Calculated properties

| compound | case | method | remark | result |
|---|---|---|---|---|
| Co native oxide surface model: wurtzite CoO(0001), 5.7 OH/nm², all bridging | reaction C6H11O* + H2O → C6H12O + OH* at a full inhibitor layer of 3-hexyne (bound by hexyne + H* → C6H11*; 2.8 per nm²), 1.40 nm² supercell | optB88-vdW//r2SCAN+rVV10 | r2SCAN+rVV10 missed its lab check on layers' densities and losses; a higher saddle may lie on the way; the top comes before the co-reactant splits; this method nearly closes the oxide's gap | E<sub>TS</sub> relative to the separated reactants 0.55 eV |
| SiOCH, modeled as methylated amorphous SiO<sub>2</sub> with 2.8 Si-CH<sub>3</sub> and 1.4 OH per nm² | reaction O-[C3H9Si]* + TiI4 → O-TiI3* + [C3H9Si]I at a full inhibitor layer of (dimethylamino)trimethylsilane (bound by SiMe3(NMe2) + H* → SiC3H9* + C2H7N; 0.7 per nm²), at a gas pressure of 10 Pa, in a 1.45 nm² simulation cell | transition-state theory on ωB97M-V//r2SCAN+rVV10 | not checked against measurements; one patch of a glass that a learned potential made; the slab may have a lower form; with estimated vibrations | common logarithm of the forward reaction rate coefficient (per second, from the adsorbed state) at 400 °C -1.4 |